Calculated properties

Calculations on CsAgTe [P-1] with the study of doping limits (r2SCAN+rVV10, against HSE06's band edges) yield a VBM-referenced Fermi energy at the hole-doping limit of 0.23 eV, an n-type doping limit (E_CBM − EF) of 0.88 eV and a lower of the n-type and p-type doping limits of 0.23 eV.
Calculations on NiPtAl2 [Fm-3m] with r2SCAN+rVV10 yield a volume of 13 Å^3/atom.
Calculations on the (100) surface plane of NaCu3Hf2O6 [C2/m] with r2SCAN meta-GGA yield a valence band maximum below the vacuum level of 4.9 eV.
With r2SCAN meta-GGA, we obtain for Ni3Se4S2 [Pnnm] a net magnetic moment μ of 0.0 μ_B/atom.
With r2SCAN+rVV10, we obtain for LiMgCd2InS5 [Pm] a bulk modulus K of 38 GPa.
Calculations on GdTi4C2O4 [Cmcm] with r2SCAN meta-GGA yield a formation enthalpy of -2.4 eV/atom.
Calculations on Eu4WO7 [P21] with HSE06 hybrid DFT yield a calculated smallest direct gap of 0.94 eV, a density ρ of 8.09 g/cm³ and an energy above the convex hull of competing phases of 46 meV atom⁻¹.
With r2SCAN+rVV10, we obtain for the (001) surface plane of Tl2WOS3 [Pnma] (against: water) a depth of the valence band maximum below the vacuum level in semilocal DFT of 5.62 eV and an electron affinity χ from a semilocal functional of 3.05 eV.
With r2SCAN+rVV10, we obtain for zinc-blende silver chloride a net magnetic moment μ of 0.0 μ_B/atom.
With r2SCAN meta-GGA, we obtain for Ba3Lu2WO9 [P-3m1] a net magnetic moment μ of 0.0 μ_B/atom.
With r2SCAN meta-GGA, we obtain for the (20-1) surface of Cu2ZrSe3 [C2/m] a non-dissociative H2 adsorption energy with the r2SCAN functional of -0.11 eV.
With r2SCAN+rVV10, we obtain for the (010) surface plane of CdZn3O4 [Pmn2_1] a surface energy σ of 1.2 J m⁻².
With r2SCAN meta-GGA, we obtain for CoIrSi [Pnma] a largest local moment of 1.45 Bohr magnetons, a Js of 0.44 T, a magnitude of the spin polarisation P at the Fermi energy of 22 % and an energy advantage of parallel spin alignment over the best alternative arrangement of 6 meV per magnetic atom.
Calculations on the (20-23) surface of Ta4CN3 [P-6m2] with r2SCAN meta-GGA yield a surface energy σ of 2.9 J m⁻².
With r2SCAN meta-GGA, we obtain for Hf7TiO16 [P1] a formation enthalpy of -3.7 eV/atom.
With r2SCAN meta-GGA, we obtain for Ti4C3Sb2 [P-3m1] a net magnetic moment μ of 0.0 μ_B/atom.